Calculated properties

MnPt8 (I4/mmm) / BEEF-vdW / total magnetic moment per atom: 0.54 μ_B/atom
HfMn2Nb(110) surface (Fm-3m), 8.7 Å film / r2SCAN / total magnetic moment per atom: 0.60 μ_B/atom
AlCo3Ge2Ti2W (Pm) / HSE06 / total magnetic moment per atom: 0.32 μ_B/atom
Fe2NiPt3(110) surface (P4/mmm), 3.8 Å film / r2SCAN / total magnetic moment per atom: 1.51 μ_B/atom